Simulation summary

compound, case, functional, remark, result
surface step CH2C(C)CH* + O* → CH2C(C)C* + OH* on the (10-15) face of ruthenium, -, harmonic transition-state theory on rev-vdW-DF2, this method missed its lab check on barriers, "common logarithm of the rate constant of the forward reaction in s⁻¹ per site, at 200 °C and unit coverages -1.5; common logarithm of the rate constant of the forward reaction in s⁻¹ per site, at 300 °C and unit coverages 1.1; common logarithm of the rate constant of the forward reaction in s⁻¹ per site, at 400 °C and unit coverages 2.9; log₁₀(k_−1/s⁻¹), reverse step, per site with θ = 1 for each reacting adsorbate, T = 300 °C 2.8"
the reaction Ir(cod)(Cp)* + O* → Ir(cod)* + cyclo[CH(O)CHCHCHCH]* on Ir(111), "cod: 1,5-cyclooctadiene", harmonic transition-state theory on optB88-vdW//rev-vdW-DF2, "the same calculation in rev-vdW-DF2 missed its lab check on barriers; the path may rise further; only an estimate, as no saddle converged", "common logarithm of the rate constant of the forward reaction in s⁻¹ per site, at 200 °C and unit coverages -0.4; common logarithm of the rate constant of the forward reaction in s⁻¹ per site, at 300 °C and unit coverages 2.0; common logarithm of the rate constant of the forward reaction in s⁻¹ per site, at 400 °C and unit coverages 3.7; log₁₀(k_−1/s⁻¹), reverse step, per site with θ = 1 for each reacting adsorbate, T = 300 °C -17.6"
bond scission of adsorbed Ta(CH3)4Cl that gives Ta(CH3)3Cl* and CH3* on the Al-terminated (110) surface of Al3Ta, -, harmonic transition-state theory on RPBE//rev-vdW-DF2, "the barrier may be too low, as DFT didn't follow the whole path", "log10 kf(200 °C) in s⁻¹ 13.0; log10 kf(300 °C) in s⁻¹ 13.1; log10 kf(400 °C) in s⁻¹ 13.1; log₁₀(k_−1/s⁻¹), reverse step, per site with θ = 1 for each reacting adsorbate, T = 300 °C 0.0"
reaction MoCp(CO)2(NO)* → Mo(CO)2(NO)* + (Cp)* on Mo(110) precovered with 1.7 (Cp) per nm², 1.75 nm² of surface per periodic cell, harmonic transition-state theory on optB88-vdW//rev-vdW-DF2, "the same calculation in rev-vdW-DF2 missed its lab check on clean surfaces' barriers; an adsorbed state may be short-lived; it may split as it lands; the barrier may be too high, as the path starts above the reactants' lowest state; may be too fast, as any rise to the separated fragments isn't counted", log10 kf(200 °C) in s⁻¹ -17.0; log10 kf(300 °C) in s⁻¹ -11.7; log10 kf(400 °C) in s⁻¹ -8.0